Simulation summary

Ta8N13 (Pmm2) was studied in r2SCAN, where its bulk modulus equals 249 GPa.
Within r2SCAN+rVV10, NaCaSn3GeAs4 (Pm) is found to have a bulk modulus of 48 GPa.
MoTeO$_{6}$ (P$\bar{1}$) was studied in r2SCAN+U, where its bulk modulus equals 79 GPa.
Mg6ZnIn5 (P2/m) was studied in r2SCAN, where its bulk modulus equals 49 GPa.